Q: What does r²SCAN with independent particles and HSE06's gap give for Nb1 O6 Ta1 Tl2 (Imma)?
A: The spread of the onset of absorption between polarisations is 0.00 eV, the electronic permittivity by independent particles is 6.32, the limiting solar efficiency of a film 500 nm thick is 9.4 % and the absorption coefficient at 589 nm is 6.45 per μm.

Q: What does r²SCAN+rVV10 give for B1 H4 P1 (P3_1)?
A: The magnetic moment is 0.00 μB per atom.

Task: estimate the AMSET without the carriers' screening of phonons (r²SCAN's bands fitted to HSE06's, with spin-orbit coupling) result for Ag3NbSe4 (P-43m) (temperature: 900, bands: hse06, carriers: electrons, doping: 19).
Answer: Seebeck coefficient with 10¹⁹ electrons per cm³ at 900 K by AMSET -531 μV/K, peak power factor with electrons at 900 K by AMSET 7.7 μW/(cm K²), peak power factor with electrons at 900 K by AMSET along the best axis 7.7 μW/(cm K²), ratio of the best axis's peak power factor with electrons at 900 K by AMSET to the worst axis's at that doping 1.0 and peak figure of merit with electrons at 900 K for an assumed lattice 0.61

Q: What does r2SCAN give for a (321)-oriented V1 W7 surface (Im-3m)?
A: The surface energy is 3.84 J/m².

Task: estimate the r2SCAN result for Li1 Mo4 N16 Ta8 (P4/mmm).
Answer: shear modulus 186 GPa and Young's modulus 468 GPa

Task: estimate the r2SCAN result for the (211) surface of tetragonal Mo5Si3 (I4/mcm).
Answer: surface energy 2.53 J/m²

Task: estimate the HSE06 result for YScTe2SeS (P1).
Answer: theoretical least direct gap 0.64 eV

Task: estimate the a fit to the RPA's screening (on r²SCAN's bands) result for gallium orthoborate (P2_1).
Answer: inverse range of the screening 1.45 Å⁻¹

Task: estimate the r²SCAN+rVV10 result for As3 Mg2 P1 Sn2 (C2).
Answer: magnetic moment 0.00 μB per atom

Q: What does G0W0 from HSE06 (with r²SCAN's spin-orbit coupling added) give for cesium strontium iodide (Cmcm) (start: HSE06)?
A: The least direct gap by G0W0 from HSE06 with spin-orbit coupling is 6.14 eV and the excess of the least direct gap over the band gap by G0W0 from HSE06 with spin-orbit coupling is 0.00 eV.

Q: What does MS2 give for Cu1 Ir1 Y1 (Imma)?
A: The volume is 16.7 Å³ per atom.

Q: What does revTPSS give for Cr1 N2 V1 (P-3m1)?
A: The volume is 8.3 Å³ per atom.

Q: What does r²SCAN+U give for Gd1 Ni1 O2 (C2/m)?
A: The density is 6.41 g/cm³ and the energy above competing phases is 297 meV/atom.

Q: What does r2SCAN give for Al2 Ca1 Mg3 Te7 (P1)?
A: The density is 3.86 g/cm³ and the cohesive energy is 3.27 eV/atom.

Q: What does r2SCAN give for C1 Ga1 Hg2 (P2_1/c)?
A: The density is 9.53 g/cm³, the cohesive energy is 2.80 eV/atom and the states at Fermi level is 0.27 per eV per atom.

Q: What does r2SCAN give for As3 Na5 (P4/mmm)?
A: The formation energy is -0.35 eV per atom.

Task: estimate the r²SCAN, from the elastic constants result for RaSiO3 (P-1).
Answer: longitudinal sound speed of a polycrystal 3.96 km/s, shear sound speed of a polycrystal 1.92 km/s and Debye temperature from the elastic constants 243 K

Q: What does RPBE against the same structure relaxed again give for lithium aluminium oxide (Pnma) (compare: structure)?
A: The energy in RPBE above the lower structure in its try's report is 56 meV per atom.

Q: What does r²SCAN+rVV10 give for Ba3 Pb6 Th1 Tl2 (P-3m1)?
A: The energy above competing phases is 64 meV/atom.

Q: What does r²SCAN+D4 give for O6 Te1 Zr2 (P2_1/c)?
A: The formation energy is -2.87 eV per atom.

Q: What does r2SCAN give for a (111)-oriented Au2 Mg1 Y1 surface (Fm-3m)?
A: The surface energy is 1.10 J/m².

Task: estimate the r2SCAN result for Cr1 Lu1 Mg1 O4 (Imma) (temperature: 300).
Answer: share of the heat-carrying phonons' scattering that is by four-phonon collisions at 300 K by the Boltzmann equation in r2SCAN 3.9 % and free path beyond which half of the heat is carried at 300 K by the Boltzmann equation in r2SCAN 216.1 nm

Q: What does r2SCAN give for the (102) surface of Cd4SeS3 (I-42m)?
A: The ionization energy is 6.14 eV.

Q: What does r2SCAN give for Cu3 Lu4 Sn4 Zn1 (P6_3/mmc)?
A: The shear modulus is 55 GPa and the Young's modulus is 136 GPa.

Q: What does r²SCAN+rVV10 give for ordered RuSe1.5S0.5 (R-3)?
A: The formation energy is -0.56 eV per atom.

Q: What does r2SCAN give for N1 O15 W6 (Pmma)?
A: The least plasma energy over polarisations is 1.05 eV, the ratio of the second-greatest to the greatest of the three principal plasma energies is 0.28, the share of sunlight that a flat surface absorbs is 59 %, the transmittance of daylight through a film 200 nm thick is 15 %, the plasmonic quality −ε1/ε2 at 555 nm is 0.00 and the reflectance at 555 nm is 26 %.

Task: estimate the r²SCAN+U result for O25 V4 W5 (I-4).
Answer: magnetic moment 0.00 μB per atom

Task: estimate the r²SCAN, at 300 K with vibrations result for Be2 O6 Sb1 Sc1 (R-3).
Answer: volume at 300 K with vibrations by r2SCAN 10.06 Å³ per atom

Q: What does r2SCAN give for a (101)-oriented Si3 Y1 surface (I4/mmm)?
A: The work function is 4.42 eV.

Task: estimate the vdW-DF-cx result for Nb3 Se2 (I4/mmm).
Answer: formation energy -0.63 eV per atom

Task: estimate the HSE06 result for Ba4 Cs2 Sn29 Zn5 (R3).
Answer: theoretical least direct gap 0.58 eV

Q: What does PBEsol, for the best-conducting or the mean polarisation give for CsCl-type VTc (wavelength: 633, thickness: 10) (remark: above a zero of ε1 at 0.53 eV that is too damped to count)?
A: The energy of the lowest plasmon for the best-conducting or the mean polarisation is 10.82 eV.